Computed values

r²SCAN on r²SCAN+rVV10 geometries gives an I atom (in H2ISi; bonded to Si, and to In of the surface) of reacted SiH2I2 (split into H2ISi (on In and P) and I (on In)) on clean (110) surface of InP (adsorbate coverage of 0.68 per nm²) (remark: other products may be lower) a Bader charge of I (ground state) of -0.50 e, a Bader charge of I (with the core hole, counting its charge) of 0.09 e and an adsorbate's gain of Bader electrons with the core hole (which overstates the charge transfer) of 0.34.
r²SCAN on r²SCAN+rVV10 geometries predicts that an I atom (in HfI3; bonded to Hf; accepting an H bond from O; one of 3 alike) of the adsorbed product of the step O-H* + HfI4 → O-HfI3* + HI on hydroxylated α-Al2O3(0001) surface with 15.3 bridging OH groups per nm² (adsorbate coverage of 0.73 per nm²) (remark: the product may have lower forms) has a Bader charge of I (ground state) of -0.60 e, a Bader charge of I (with the core hole, counting its charge) of 0.10 e, an adsorbate's gain of Bader electrons with the core hole (which overstates the charge transfer) of 0.18 and a range of the initial-state I 3d5/2 shifts over the like atoms (highest less lowest) of 0.44 eV.
r²SCAN on r²SCAN+rVV10 geometries gives an I atom (in I3Ti; bonded to Ti, and to 3 Rh of the surface; one of 2 alike) of reacted TiI4 (split into I3Ti (on Rh) and I (on Rh)) on bare Rh(111) slab (adsorbate coverage of 1.01 per nm²) (remark: other products may be lower) a Bader charge of I (ground state) of -0.24 e, a Bader charge of I (with the core hole, counting its charge) of 0.02 e and an adsorbate's gain of Bader electrons with the core hole (which overstates the charge transfer) of 0.84.